Simulation summary

At the r2SCAN level, Si at the (10-12)[1-210] symmetric tilt grain boundary in hcp Ru (substituting for Ru, 1.46 solute atoms per nm²) shows a shortest Si–Ru interatomic distance of 2.50 Å, a Bader partial charge on the Si solute of 0.51 e and an extra boundary-normal displacement of the grains compared with the clean boundary (positive = expansion) of -0.04 Å.